Computed values

With DD-PBE0 on HSE06 geometries, we obtain for Be incorporated on the Si sublattice paired with N incorporated on the C sublattice in 4H-SiC (4H, charge 0, S = 1/2, hexagonal C and Si sites, approx. Cs symmetry) a total spin population on the Be atoms of 0.06 electrons, a total spin population on the C atoms of 0.88 electrons, a total spin population on the N atoms of 0.01 electrons and a total spin population on the Si atoms of 0.05 electrons. Calculations on Be incorporated on the Ga sublattice paired with an O vacancy in β-Ga2O3 (0 charge state, total spin 1/2, 4-fold coordinated Ga site (mean Ga–O distance 1.84 Å) and 3-fold coordinated O site (mean O–Ga distance 1.91 Å), approximate point group Cs) with DD-PBE0 on HSE06 geometries (remark: this charge is never the stable one) yield a total spin population on the Be atoms of 0.04 electrons, a total spin population on the Ga atoms of 0.56 electrons and a total spin population on the O atoms of 0.40 electrons.